We ran HSE06 with spin-orbit coupling on AlSiP (R3m, #160) (plane: (0 1 2), donors: 5, acceptors: 5, bias: 0.3) and found that its theoretical E_g^dir − E_g is 0.84 eV and its electron density-of-states effective mass on the n side is 1.63 m₀.